The (1 1 0) surface of rock salt SnAs (top layer a half-occupied layer of SnAs, then SnAs) was studied in DFT (r2SCAN), where its vacuum work function equals 4.41 eV.
Interstitial H in AlGeP (P3m1) (in the growth that favours it most) was studied in r2SCAN with HSE06 band edges, where its formation energy E_f of the defect with charge +1 for a Fermi level at the top of the valence band equals 1.13 eV and its formation energy E_f of the defect with charge -1 for a Fermi level at the top of the valence band equals 2.25 eV.
Within DFT (r2SCAN), Ag2 Ni1 O4 Rh1 (#10) is found to have a magnetization M of 0.12 μ_B/atom.
Within DFT (r2SCAN), the (10-10) surface of Li2 Pd1 (#191) (top layer Li, then Pd) is found to have a vacuum work function of 2.85 eV.
The (101) surface of Ba2ZnS3 (Pnma) (ending in Ba over 2 S and BaS, from the bulk band edges) was studied in r2SCAN+rVV10, where its ionization energy equals 3.53 eV.
Within DFT (r2SCAN), N4 Ta2 Zn1 (#227) is found to have a theoretical minimum direct band gap of 0.56 eV and a bandgap calculated with spin–orbit coupling (SOC) of 0.55 eV.
A Ba atom occupying a Cs lattice site in Cs3 Dy1 S6 Tb2 (#12) (on the 4g position, fractional coordinates 0, 0.33, 0) was studied in r2SCAN+rVV10 with HSE06 band edges (remark: 4f levels left out), where its (+1/0) defect level above the top of the valence band equals 2.95 eV and its donor ionization energy (+1/0) equals 0.05 eV.
Within r2SCAN with HSE06 band edges, K on the Li site in F6 Ga1 K2 Li1 (#225) (remark: further charges may be stable) is found to have a PL band width W(300 K) for electron capture by the +1 state of 1.05 eV.
Within r2SCAN with HSE06 band edges, a Cu-site vacancy in Cu2 In2 S5 Zn1 (#8) (Wyckoff site 2a, (x, y, z) = (0.2, 0, 0.2), atomic chemical potentials minimizing the defect formation energy) is found to have a formation energy E_f of the defect with charge 0 for a Fermi level at the top of the valence band of 0.54 eV and a formation energy E_f of the defect with charge -1 for a Fermi level at the top of the valence band of 0.63 eV.
Within r2SCAN+rVV10, the (1 0 1) surface of delta-GeS2 (top layer S, then S and Ge, from the bulk band edges) is found to have an ionization energy of 6.58 eV.
Within hybrid DFT (HSE06), the (1 0 0) surface of low-temperature tetragonal La2NiO4 (top layer a half-occupied layer of O, then O, from the bulk band edges) is found to have an ionization energy of 5.62 eV.
Within hybrid DFT (HSE06), a complex of a S-site vacancy and a W-site vacancy in 2H-WS2 (#194) is found to have an E_bind (E_F at the VBM, energy cost of separating the pair) of 2.24 eV and an E_bind (neutral defects, energy cost of separating the pair) of 2.24 eV.
Within r2SCAN+rVV10, Au2SeS (Cm) is found to have a monolayer thickness t (top to bottom atomic plane) of 2.60 Å, a bulk interlayer spacing of 4.00 Å and a shortest distance between atoms in adjacent layers of 3.42 Å.
Within r2SCAN+rVV10, S6 Ta2 W1 (#12) is found to have an E_exfol of 22.6 meV/Å^2, an E_exf per atom of 73 meV atom⁻¹, an interlayer binding energy for an energetically more favourable stacking of 23.9 meV/Å^2, a monolayer density of states at the Fermi level of 0.24 per eV per atom and a VB–CB overlap (monolayer) of 0.12 eV.
The (0 0 1) surface of As1 Sc1 Se1 (#62) (top layer Sc, then Se) was studied in DFT (r2SCAN), where its average surface stress (f_xx + f_yy)/2 (positive in tension) equals -0.3 N/m.
A N atom occupying an O lattice site in triclinic WO3 (#2) (Wyckoff 2i, x = 0.22, y = 0.03, z = 1.01, growth conditions giving the defect its lowest formation energy) was studied in r2SCAN with HSE06 band edges, where its formation energy E_f of the defect with charge +1 for a Fermi level at the top of the valence band equals 1.82 eV, its formation energy E_f of the defect with charge 0 for a Fermi level at the top of the valence band equals 3.57 eV and its formation energy E_f of the defect with charge -1 for a Fermi level at the top of the valence band equals 4.99 eV.